DFT results

compound, space group, system, method, remark, "local moment on the N atom (charge +4, in its PAW sphere) [μB]", "local moment on the N atom (charge +2, in its PAW sphere) [μB]", "local moment on the N atom (charge 0, in its PAW sphere) [μB]"
cubic lanthanum(III) oxide, Ia3̄, nitrogen dopant on an oxygen site, r²SCAN, this charge state isn't settled, 0.46, 0.47, 0.54